Task: estimate the ωB97M-V/SMD//B3LYP-D4 result for the wet-etch step in which aqueous HF₂⁻ breaks the Ge-O bond of the SiGe oxide model GeF₃-OSiH₃ (associative pathway, 3 additional explicit waters, etchant concentration 1 mol/L) (remark: this method missed its lab check; the change with temperature is unreliable).
Answer: largest free energy barrier at 80 °C measured from the reactants or any preceding minimum 46.5 kJ mol⁻¹ and decadic logarithm of the Eyring–Polanyi rate per bond in s⁻¹ at 80 °C with etchant at 1 mol dm⁻³ 6.0

Q: What does ωB97M-V/SMD//B3LYP-D4 give for the cleavage of the Si–N bond of the silicon nitride cluster model Si(NHSiH₃)(NH₂)₂-NH₂ by H₃PO₄ in aqueous solution (associative pathway, 3 additional explicit waters, etchant concentration 1 mol/L) (remark: this method missed its lab check; the change with temperature is unreliable; ωB97M-V's Si-N barriers are far below those from measured etch rates)?
A: The largest free energy barrier at 80 °C measured from the reactants or any preceding minimum is 38.1 kJ mol⁻¹, the decadic logarithm of the Eyring–Polanyi rate per bond in s⁻¹ at 80 °C with etchant at 1 mol dm⁻³ is 7.2, the largest free energy barrier at 160 °C measured from the reactants or any preceding minimum is 38.4 kJ mol⁻¹ and the decadic logarithm of the Eyring–Polanyi rate per bond in s⁻¹ at 160 °C with etchant at 1 mol dm⁻³ is 8.3.

Task: estimate the ωB97M-V/SMD//B3LYP-D4 result for the GeH(GeH₃)₂–H + NH₃ reaction in water (Ge–H cleavage, germanium cluster model) (with 3 extra water molecules treated explicitly, 1 mol L⁻¹ etchant, direct pathway involving no adduct) (remark: this method missed its lab check; the change with temperature is unreliable; ωB97M-V's barriers for Ge and SiGe are far above those from measured etch rates).
Answer: largest free energy barrier at 80 °C measured from the reactants or any preceding minimum 185.1 kJ mol⁻¹ and decadic logarithm of the Eyring–Polanyi rate per bond in s⁻¹ at 80 °C with etchant at 1 mol dm⁻³ -14.5

Q: What does ωB97M-V/SMD//B3LYP-D4 give for the Si(NH₂)₂(OH)-NHSiH₃ + H2O reaction in aqueous solution (Si–N cleavage, silicon nitride cluster model) (model with 3 extra explicit waters, reacting associatively in pure water) (remark: this method missed its lab check; the change with temperature is unreliable; ωB97M-V's Si-N barriers are far below those from measured etch rates)?
A: The largest free energy barrier at 80 °C measured from the reactants or any preceding minimum is 66.9 kJ mol⁻¹, the log10 of the Eyring rate constant per bond (s⁻¹) in pure water at 80 °C is 3.0, the largest free energy barrier at 160 °C measured from the reactants or any preceding minimum is 79.2 kJ mol⁻¹ and the log10 of the Eyring rate constant per bond (s⁻¹) in pure water at 160 °C is 3.4.

Q: What does ωB97M-V/SMD//B3LYP-D4 give for the aqueous cleavage of the Al-O bond of Al(OH)2(H2O)-OSi(OH)3 (a cluster model of a silicate of Al) by Cl⁻ (3 further explicit waters, etchant at 1 mol/L, a path on which the metal first binds the new group) (remark: this method missed its lab check; the change with temperature is unreliable; the metal has fewer neighbors than in many solids, so may react far more easily than its film; the metal may hold too few waters; ωB97M-V's barriers on metals are below measured ones; forms with a further bridge, which can be much lower, were left out)?
A: The largest free energy barrier at 80 °C measured from the reactants or any preceding minimum is 56.3 kJ mol⁻¹ and the decadic logarithm of the Eyring–Polanyi rate per bond in s⁻¹ at 80 °C with etchant at 1 mol dm⁻³ is 4.5.

Q: What does ωB97M-V/SMD//B3LYP-D4 give for the aqueous cleavage of the Si-O bond of Si(CH=CH2)(OH)2-OSiH3 (a cluster model of a low-k film or a silane's monolayer) by OH⁻ (associative pathway, 3 additional explicit waters, etchant concentration 1 mol/L) (remark: this method missed its lab check; the change with temperature is unreliable)?
A: The largest free energy barrier at 80 °C measured from the reactants or any preceding minimum is 55.3 kJ mol⁻¹ and the decadic logarithm of the Eyring–Polanyi rate per bond in s⁻¹ at 80 °C with etchant at 1 mol dm⁻³ is 4.7.

Q: What does ωB97M-V/SMD//B3LYP-D4 give for the reaction of H₃O⁺(aq) with the Al₂O₃ model cluster AlF₂(H₂O)-OAl(OH)₂(H₂O) that hydrolyzes the Al–O bond (3 extra explicit H2O, [etchant] = 1 M, hydrolysis pathway) (remark: this method missed its lab check; the change with temperature is unreliable; the metal has fewer neighbors than in many solids, so may react far more easily than its film; the metal may hold too few waters; ωB97M-V's barriers on metals are below measured ones; forms with a further bridge, which can be much lower, were left out)?
A: The largest free energy barrier at 80 °C measured from the reactants or any preceding minimum is 54.3 kJ mol⁻¹, the decadic logarithm of the Eyring–Polanyi rate per bond in s⁻¹ at 80 °C with etchant at 1 mol dm⁻³ is 4.8, the largest free energy barrier at 160 °C measured from the reactants or any preceding minimum is 56.4 kJ mol⁻¹ and the decadic logarithm of the Eyring–Polanyi rate per bond in s⁻¹ at 160 °C with etchant at 1 mol dm⁻³ is 6.2.

Task: estimate the ωB97M-V/SMD//B3LYP-D4 result for Si-O cleavage by aqueous HF/H₃PO₄ in a SiF₃-OSiH₃ cluster representing SiO₂ (associative mechanism, 3 additional explicit waters, preformed etchant complex at 1 mol/L) (remark: this method missed its lab check; the change with temperature is unreliable).
Answer: largest free energy barrier at 80 °C measured from the reactants or any preceding minimum 47.5 kJ mol⁻¹, per-bond log10 TST rate (rate in s⁻¹) for 1 M preassociated etchant at T = 80 °C 5.8, largest free energy barrier at 160 °C measured from the reactants or any preceding minimum 62.3 kJ mol⁻¹ and per-bond log10 TST rate (rate in s⁻¹) for 1 M preassociated etchant at T = 160 °C 5.4

Task: estimate the ωB97M-V/SMD//B3LYP-D4 result for the aqueous cleavage of the Si-O bond of Si(CH2NH2)(OH)2-OSiH3 (a cluster model of a low-k film or a silane's monolayer) by water (helped by H3PO4) (associative pathway, 3 additional explicit waters, etchant concentration 1 mol/L) (remark: this method missed its lab check; the change with temperature is unreliable).
Answer: largest free energy barrier at 80 °C measured from the reactants or any preceding minimum 52.0 kJ mol⁻¹, decadic logarithm of the Eyring–Polanyi rate per bond in s⁻¹ at 80 °C with etchant at 1 mol dm⁻³ 5.2, largest free energy barrier at 160 °C measured from the reactants or any preceding minimum 54.4 kJ mol⁻¹ and decadic logarithm of the Eyring–Polanyi rate per bond in s⁻¹ at 160 °C with etchant at 1 mol dm⁻³ 6.4

Task: estimate the ωB97M-V/SMD//B3LYP-D4 result for H₃O⁺-assisted Si–O bond scission of Si(OH)₃-OH by aqueous HF (associative mechanism, 3 additional explicit waters, preformed etchant complex at 1 mol/L) (remark: this method missed its lab check; the change with temperature is unreliable).
Answer: largest free energy barrier at 80 °C measured from the reactants or any preceding minimum 70.4 kJ mol⁻¹ and per-bond log10 TST rate (rate in s⁻¹) for 1 M preassociated etchant at T = 80 °C 2.5

Task: estimate the ωB97M-V/SMD//B3LYP-D4 result for the oxidation of the SiGe model compound Si(GeH₃)(SiH₃)₂–H at the Si–H bond with HO₂⁻ in aqueous solution (extra explicit H2O: 3, etchant: 1 mol/L, reaction type: multistep oxidation) (remark: this method missed its lab check; the change with temperature is unreliable; probably too high, as this functional overestimates saddles with a long O-O bond).
Answer: largest free energy barrier at 80 °C measured from the reactants or any preceding minimum 103.3 kJ mol⁻¹ and decadic logarithm of the Eyring–Polanyi rate per bond in s⁻¹ at 80 °C with etchant at 1 mol dm⁻³ -2.4

Q: What does ωB97M-V/SMD//B3LYP-D4 give for the aqueous oxidation of the Si-Si bond of SiH3-SiH3 (a cluster model of silicon) by H2O2 with F⁻ (3 extra waters included explicitly, relative to the preassociated etchant at 1 M, multistep oxidation path) (remark: this method missed its lab check; the change with temperature is unreliable)?
A: The largest free energy barrier at 80 °C measured from the reactants or any preceding minimum is 110.3 kJ mol⁻¹ and the per-bond log10 TST rate (rate in s⁻¹) for 1 M preassociated etchant at T = 80 °C is -3.4.